Calculated properties

r2SCAN predicts that a (0001) slab of Y4CuAu3Si4 (P63/mmc) has a surface formation energy of 1.58 J m⁻². r2SCAN predicts that the (010) surface of Pt5Ga3 (Cmmm) has a surface formation energy of 1.37 J m⁻². r2SCAN gives a (111) slab of CaB3N (P4/mbm) a surface formation energy of 1.03 J m⁻². r2SCAN predicts that a (103) slab of NaAg2Mg2Ga3S8 (P-4) has a surface formation energy of 0.66 J m⁻². r2SCAN predicts that the (120) surface of ZnBeSe2 (Pmc21) has a surface formation energy of 0.42 J m⁻². r²SCAN+rVV10 gives the (011) surface of AgReTe4 (P21/c) a surface formation energy of 0.78 J m⁻². r2SCAN predicts that a (11-20) slab of MnNi2Al3 (P-3m1) has a surface formation energy of 1.62 J m⁻². r2SCAN predicts that the (0001) surface of ThNi2 (P6/mmm) (no spin) has a surface formation energy of 1.64 J m⁻². r2SCAN gives the (0001) surface of Nb3AsS6 (P6322) a surface formation energy of 0.11 J m⁻². r2SCAN predicts that a (100) slab of NiCu16ZnGe6 (Pm) (spin-unpolarized) has a surface formation energy of 1.13 J m⁻². r²SCAN+U gives the (0001) surface of CoAl3O6 (R3) (no spin) (remark: may be polar) a surface formation energy of 2.21 J m⁻². r2SCAN gives the (001) surface of AcAsS (P21/m) a surface formation energy of 0.55 J m⁻². r²SCAN+rVV10 gives a (001) slab of Mn2Ta5S10 (C2221) a surface formation energy of 0.86 J m⁻². r²SCAN+rVV10 predicts that a (20-1) slab of InTeI (P21/c) has a surface formation energy of 0.18 J m⁻². r2SCAN predicts that the (10-11) surface of MgNi21In6N7 (R-3) (no spin) has a surface formation energy of 1.58 J m⁻². r²SCAN+rVV10 predicts that a (601) slab of B5AsP4 (C2221) (remark: may be polar) has a surface formation energy of 2.29 J m⁻². r2SCAN gives a (11-22) slab of KCdP (P63/mmc) a surface formation energy of 0.53 J m⁻². r²SCAN+rVV10 predicts that a (111) slab of RbReO4 (Pnma) has a surface formation energy of 0.27 J m⁻². r²SCAN+U predicts that a (110) slab of NiScAlO4 (P4122) (remark: may be polar) has a surface formation energy of 2.35 J m⁻². r2SCAN predicts that a (001) slab of Sc2Al2S2F7 (I4/mmm) has a surface formation energy of 0.73 J m⁻². r2SCAN gives the (112) surface of AgRu(SO4)2 (C2/m) a surface formation energy of 0.50 J m⁻². r²SCAN+rVV10 gives a (112) slab of CsWS3 (Immm) a surface formation energy of 0.18 J m⁻². r2SCAN predicts that a (10-17) slab of Mg6Zn7InTe7Se7 (R3) has a surface formation energy of 0.48 J m⁻². r²SCAN+rVV10 gives a (100) slab of PtSbAs (Pca21) a surface formation energy of 1.25 J m⁻². r²SCAN+rVV10 gives a (01-15) slab of Li2HgSn2F12 (R-3) a surface formation energy of 0.51 J m⁻². r2SCAN predicts that the (10-1) surface of TiSi2O6 (C2/c) has a surface formation energy of 1.37 J m⁻². r2SCAN predicts that a (111) slab of RhAsSe (P213) (remark: may be polar) has a surface formation energy of 1.42 J m⁻². r²SCAN+rVV10 predicts that a (110) slab of GaCr2O5 (Cmcm) has a surface formation energy of 1.18 J m⁻². r2SCAN gives a (10-10) slab of LuMo(PO4)3 (R3c) a surface formation energy of 0.87 J m⁻². r2SCAN predicts that a (021) slab of BiSbO3 (Pna21) has a surface formation energy of 0.31 J m⁻². r²SCAN+rVV10 gives a (101) slab of Sr2Ca2GeTe2 (Fdd2) (remark: may be polar) a surface formation energy of 0.75 J m⁻². r2SCAN predicts that a (310) slab of W2Tc3 (P42/mnm) has a surface formation energy of 3.12 J m⁻².